{"formula": "an isolated pair of neutral Al and Br atoms", "case": "lowest electronic state found, spin-unrestricted", "xc": "scalar-relativistic r²SCAN", "remark": "spin-contaminated, so the true ground state's may differ", "net number of unpaired spins (0.45 Å apart)": 0.00, "net number of unpaired spins (0.5 Å apart)": 0.00}
{"formula": "coherent epitaxial W film on Mo(100)", "xc": "r²SCAN+rVV10", "remark": "this method missed its lab check on wetting; the program warned about an electronic state; the slab's magnetism may be an artefact", "energy per atom to add monolayer 1 from the unstrained bulk metal (negative if it wets) [eV]": 0.50, "energy per atom to add monolayer 2 from the unstrained bulk metal [eV]": 0.07, "change in surface energy from the first monolayer, against the bulk metal [J/m²]": 0.81, "binding energy per atom of the first monolayer against free atoms (positive if bound) [eV]": 7.85, "energy per atom to bury the first monolayer under the substrate's top layer [eV]": -0.51}
{"formula": "In-Ga-Zn oxide (amorphous, 3:1:1 metal atomic ratio)", "case": "In atom (bonded to 5 O; to 6 O without the defect; 2.63 Å from the defect) at an O vacancy (charge 0; the missing O was bonded to 3 In; nearest metals In at 1.7 Å, In at 2.0 Å, In at 2.6 Å, Zn at 3.3 Å and In at 3.6 Å)", "xc": "r2SCAN", "remark": "not checked against measurements; a learned potential made the glass; with the core hole its sign may differ", "initial-state In 1s binding-energy shift (relative to its element's mean in the defect-free film) [eV]": 0.42, "initial-state In 1s binding-energy shift (relative to the same atom without the defect) [eV]": 0.12}
{"formula": "Au", "sg": "Fm3̄m, #225", "case": "in tension along [111], other stresses relaxed", "xc": "RPBE", "remark": "past the first instability in r2SCAN", "true tensile stress (at 7.5% tensile strain) [GPa]": 4.17, "true tensile stress (at 10% tensile strain) [GPa]": 5.08, "true tensile stress (at 12.5% tensile strain) [GPa]": 5.61, "true tensile stress (at 15% tensile strain) [GPa]": 5.83, "true tensile stress (at 17.5% tensile strain) [GPa]": 5.72, "true tensile stress (at 20% tensile strain) [GPa]": 5.05}
{"formula": "clean (100)-oriented TiN surface", "case": "tricarbonyl(trimethylenemethane)ruthenium adsorbed on a full inhibitor layer of pyrrole (bound by pyrrole → C4H4N* + ½ H2; 3.9 per nm²), less one molecule per cell,, 1.78 nm² cell", "xc": "r²SCAN+rVV10", "remark": "not checked against measurements; the inhibitors move aside, over an unknown barrier", "molecular adsorption energy (negative if bound) [eV]": -1.18}
{"formula": "O_i in the W(110)-electrode/amorphous SiO₂/W(110)-electrode stack with 1.8 nm⁻² of excess O", "case": "3.6 Å inside the electrode from interface 1, 8.8×10¹³ per cm²", "xc": "LAK", "remark": "one site in one model", "Bader charge of the O atom [e]": -1.35}
{"formula": "clean ruthenium (0001) surface", "case": "reaction Ru(tmm)(CO)3 → C7H5O3Ru* + H* (by C-H scission; Ru(tmm)(CO)3 = tricarbonyl(trimethylenemethane)ruthenium) at a full inhibitor layer of trimethylamine (bound by NMe3 → C3H8N* + ½ H2; 3.2 per nm²), less one molecule per cell,, 1.57 nm² cell", "xc": "r²SCAN+rVV10", "remark": "other bonds change too", "reacting C-H distance at the transition state [Å]": 1.54, "reacting H-Ru distance at the transition state [Å]": 1.67, "reacting C-Ru distance at the transition state [Å]": 2.13}
{"formula": "CH₃-covered Si/Ti-terminated Ti₅Si₃(0001)", "case": "1.44 nm² cell", "xc": "rev-vdW-DF2", "remark": "the surface itself rearranges; at best metastable in rev-vdW-DF2", "work function (11.1 per nm²) [eV]": 3.74, "mean Bader charge per adsorbate (11.1 per nm²) [e]": -0.66}